Simulation summary

According to rev-vdW-DF2, the reaction RuF5* → RuF4* + F* on Al-terminated RuAl(100) precovered with 14.9 H per nm² (1.07 nm² cell) (remark: the layer rearranges into a higher form than its reference, and a lower one may exist) has a TS Ru···F distance (bond cleavage) of 2.76 Å, an imaginary frequency of the transition state (magnitude, rigid slab) of 37 cm⁻¹, a Q$_{ads}$^TS (Bader, net) of -3.29 e and a ZPVE correction to the forward barrier height of -0.05 eV.